Computed values

compound; space group; case; theory; remark; result
Ni3Ga; I4/mmm; -; DFT-PBEsol; without LO-TO splitting; maximum zone-center phonon frequency (no LO-TO splitting) 285 cm⁻¹
SrIn5 intermetallic; P6/mmm; shear strain of +2.25% between the [11-20] and [0001] directions; PET-MAD-S 1.6 (machine-learned potential); without LO-TO splitting; maximum zone-center phonon frequency (no LO-TO splitting) 134 cm⁻¹
PdPtTe10; P-1; -; DFT-r2SCAN; -; "density of states within about 0.4 eV of the Fermi energy 0.394 states/eV per atom; maximum zone-centre phonon frequency ω_max of the modelled cell 167.7 cm⁻¹; formation energy referenced to the C2/m phases of PtTe5 and PdTe5 -0.181 meV/atom"
EuAgSeF; P4/nmm; -; DFT-PBEsol; -; E_form -2.0 eV/atom
Li2TeIBr5; Cm; +1% uniaxial strain along [100]; PET-OMat-S+D3(BJ) (machine-learned potential); -; atomic volume 29 Å³ per atom
ordered RbCl0.5Br0.5; P4/mmm; -; r²SCANh; -; computed bandgap energy 5.8 eV
Zr6Al2GaC3; C2/m; -3% biaxial strain in the (001) plane, other dimensions held; DFT-r2SCAN; -; "density of states within about 0.4 eV of the Fermi energy 0.379 states/eV per atom; strain energy per atom 34.29 meV/atom; average in-plane stress (σxx + σyy)/2 (tensile > 0) -11.23 GPa"
Zn3CdAs4P4; P1; -; DFT-HSE06; -; computed bandgap energy 1.2 eV
ordered AlSb0.25As0.75; P21; -; DFT-r2SCAN; -; "average distance from As to its 4 nearest neighbors 2.508 Å; average distance from Sb to its 4 nearest neighbors 2.656 Å"
L21 TiCo2Al; -; -1% uniaxial deformation along [110]; SevenNet-l3i5 (machine-learned potential); without LO-TO splitting; maximum zone-center phonon frequency (no LO-TO splitting) 266 cm⁻¹
Cu3Zn2Al intermetallic; Cmmm; using the Au3Zn2Al cell parameters; HSE03; -; computed bandgap energy 0.0 eV
TaRhNi4 intermetallic; F-43m; biaxial ε∥ = -1.5%, (001) plane; BLYP; -; "density of states within about 0.2 eV of the Fermi energy 1.196 states/eV per atom; strain energy per atom 6.175 meV/atom; average in-plane stress (σxx + σyy)/2 (tensile > 0) -5.216 GPa"
Rb2Na2MgZn3P4; Fmm2; -; PET-OMAD-S (machine-learned potential); -; incompressibility 25 GPa
Ge2BO3Br; P321; -; DFT-PBEsol; doubtful; average electron effective mass 1.08 m_0
Nb3V3Al2 intermetallic; I4mm; -; DFT-PBEsol; -; E_form -0.1 eV/atom
BaPAs; P21/m; -; DFT (LDA); doubtful: it relaxed to a cell whose proportions differ from the given one's by over 8%; atomic volume 26 Å³ per atom
LaH2Br; R-3m; -; rVV10; without LO-TO splitting; maximum zone-center phonon frequency (no LO-TO splitting) 1079 cm⁻¹
sodium zinc arsenide Na4ZnAs2; R-3m; biaxial ε∥ = -0.8%, (0001) plane; DFT-HSE06; -; "computed min. direct gap 1.336 eV; strain energy per atom 0.598 meV/atom; average in-plane stress (σxx + σyy)/2 (tensile > 0) -0.446 GPa"
CsRbO2Cl; Cm; -; SevenNet-0 (machine-learned potential); -; "Hill shear modulus 8.10 GPa; E_Hill 20.57 GPa; isotropic Poisson ratio (VRH) 0.269; speed of sound (longitudinal, polycrystalline) 2.901 km s⁻¹; polycrystalline transverse sound velocity 1.630 km s⁻¹; θD^el 171.7 K"
tin scandium selenide SnSc4Se7; P-3m1; -; DFT-HSE06; -; computed bandgap energy 1.2 eV
Sb4SSeTe4; Pm; -; r²SCAN+D3(BJ); -; atomic volume 30 Å³ per atom
strontium rhodium germanide SrRhGe3; I4mm; -; DFT-PBEsol; without LO-TO splitting; maximum zone-center phonon frequency (no LO-TO splitting) 247 cm⁻¹
TaCo2Ni intermetallic; P4/mmm; using the TaRh2Ni cell parameters; DFT-PBEsol; -; min. optical phonon freq. at Γ (imag. as negative) 109.6 cm⁻¹
MgScIrPt; F-43m; -; r²SCAN+rVV10; doubtful; density of states within about 0.2 eV of the Fermi energy 0.287 states/eV per atom